Computed values

| Crystal | Space group | Theory | κl,avg (300 K) [W/m·K] | Lattice contribution to the thermal conductivity normal to the c axis at 300 K [W/m·K] | c-axis phonon thermal conductivity κph at T = 300 K [W/m·K] | Isotopically pure lattice thermal conductivity κ_pure at 300 K, averaged over x, y and z [W/m·K] | measured |
|---|---|---|---|---|---|---|---|
| indium tantalate (InTaO4) | I41md | PET-OMAD-S (machine-learned potential) | 9.691 | 8.460 | 12.15 | 9.697 | - |
| 2H-zinc selenide | - | PET-OMAD-S+D3(BJ) (machine-learned potential) | 17.98 | 17.45 | 19.04 | 18.85 | ZnSe (F-43m): thermal conductivity = 0.19 W/(cm K) (298 K), thermal conductivity = 19 W/(m K) (300 K, lattice part); ZnSe (cubic, F-43m): thermal conductivity = 18 W/(m K) (single crystal) |